Computed values

LiV(PO4)F (space group P-1) | r2SCAN+U | elastic constant (C45): 7.5 GPa | elastic constant (C46): 9.4 GPa | elastic constant (C56): 9.9 GPa
Ga₇In₃ (space group C2/m) | r²SCAN | elastic constant (C46): -6.5 GPa